We ran r2SCAN on HSE06 geometries on the Si_In–N_O complex in bixbyite In₂O₃ (Ia-3, No. 206) (charge +3, spin 1/2, on the In site with 6 O at a mean 2.19 Å, about C1 symmetry, nucleus: In with 5 O at 2.09 to 2.31 Å, 3.56 Å from the atom with the most spin) (remark: the isotropic part lacks core polarization) and found that its isotropic hyperfine coupling constant a_iso for ¹¹⁵In is -24.5 MHz and its axial component of the ¹¹⁵In hyperfine tensor, (A∥ − a_iso)/2 is -0.24 MHz.
When the Hᵢ–V_Zn complex in InGaZnO₄ (P2/m, No. 10) (Ga and Zn ordered in rows, charge 0, spin 1/2, about C1 symmetry, nucleus: In with 6 O at 2.14 to 2.24 Å, 3.08 Å from the atom with the most spin) is calculated with HSE06 (remark: this charge is never the stable one; the isotropic part lacks core polarization), the isotropic hyperfine coupling constant a_iso for ¹¹⁵In is -19.9 MHz and the axial component of the ¹¹⁵In hyperfine tensor, (A∥ − a_iso)/2 is -0.69 MHz.